First-principles data

Within DLPNO-CCSD(T)/CBS//B3LYP-D4 plus ωB97M-V/SMD solvation, ClO⁻-mediated Si–H bond oxidation of the Si model cluster SiH(SiH$_{3}$)$_{2}$–H in water (3 additional explicit water molecules, 1 M etchant, single-step oxidation, alternative to the lowest pathway found) (remark: this method missed its lab check) is found to have a ΔG‡ at 25 °C (maximum rise in G from the reactants or any prior minimum) of 91.3 kJ mol⁻¹.